Simulation summary

compound, space group, system, method, remark, "effective activation energy at 300 °C of diffusion by the V interstitial, formation plus migration (in the basal plane) [eV]"
tetragonal Al3V, "I4/mmm, no. 139", "off-stoichiometric, +0.2 at.% V, Strukturbericht D0_22", PBEsol + dilute-defect thermodynamics, the same calculation in r2SCAN missed its lab check on diffusion in compounds; a lower path may exist, 4.88